We ran PBEsol on Li_Ti^{×} in O1-LiTiS2 (36-site supercell) and found that its density of states within about 0.4 eV of the Fermi level is 0.366 states/eV per atom. We ran WC on a sheet of Ta2Sn2Se5S3 and found that its density of states within about 0.4 eV of the Fermi level is 0.340 states/eV per atom and its energy of mixing from TaSnS4 and TaSnSe4 as such sheets is -7.747 meV/atom.